Simulation summary

- C on O's site in a stack of monoclinic HfO2(010) between W(110) electrodes, 1.4 Å from the electrode's outer plane at interface 1, at a site bonded to 1 Hf + 2 W, 9.4×10¹³ per cm²: LAK (remark: one site in one model; the defect moves or rebonds away from this site) number of electrons donated to the metal gate by the defect, Bader partitioning -0.57, Bader charge of the C atom -1.90 e
- O interstitial in a TiN(001)/monoclinic ZrO2(010)/TiN(001) stack containing 5.5 additional O per nm², interface 1, 2.5 Å from the electrode's surface plane, 9.2×10¹³ /cm²: HSE06 (remark: one site in one model) number of electrons donated to the metal gate by the defect, Bader partitioning -0.93, Bader charge of the O atom -1.15 e
- Ti3AlC(001)/m-HfO2(001)/Ti3AlC(001) stack with an interstitial O, interface 1, 1.9 Å from the electrode's surface plane, 7.5×10¹³ /cm²: PBEsol (remark: one site in one model) number of electrons donated to the metal gate by the defect, Bader partitioning -0.81, Bader charge of the O atom -1.49 e
- V_O in an Ru(0001)/a-SiO2/Ru(0001) stack with 1.1 extra O atoms per nm², interface 2, a-SiO2 side, 3.8 Å from the electrode's surface plane, site bonded to 2 Si, 10.5×10¹³ /cm²: r2SCAN (remark: one site in one model) number of electrons donated to the metal gate by the defect, Bader partitioning 0.01, shortest Si-Si distance across the vacancy 2.51 Å
- interstitial O in a stack of monoclinic HfO2(001) between TiN(111) electrodes, 0.9 Å from the electrode's outer plane at interface 1, 6.3×10¹³ per cm²: PBEsol (remark: one site in one model) number of electrons donated to the metal gate by the defect, Bader partitioning -0.79, Bader charge of the O atom -1.30 e
- Nb on Al's site in a stack of amorphous Al2O3 between Mo(110) electrodes, 2.4 Å from the electrode's outer plane at interface 1, at a site bonded to 4 O, 8.9×10¹³ per cm²: r2SCAN (remark: one site in one model; includes another atom's leaving its site) number of electrons donated to the metal gate by the defect, Bader partitioning 0.36, minimum bond length at the Nb atom (Nb–O bond) 1.88 Å, Bader charge of the Nb atom 2.02 e
- interstitial H in a stack of orthorhombic Hf0.5Zr0.5O2 between TiN(111) electrodes with 5.6 more O per nm², interface 2, 2.2 Å from the electrode's surface plane, 6.3×10¹³ /cm²: r2SCAN (remark: one site in one model) number of electrons donated to the metal gate by the defect, Bader partitioning -0.36, minimum bond length at the H atom (H–Zr bond) 1.91 Å, Bader charge of the H atom -0.52 e
- an O vacancy in a stack of monoclinic HfO2(001) between TaN(001) electrodes, 4.4 Å from the electrode's outer plane at interface 1, in the monoclinic HfO2, at a site bonded to 3 Hf, 7.5×10¹³ per cm²: LAK (remark: one site in one model; unstable Bader basins) number of electrons donated to the metal gate by the defect, Bader partitioning -0.02